formula	symmetry	method	V/N [Å^3/atom]
Bi₂La₂PdPt	I-42d, No. 122	HSE06 hybrid DFT	27.4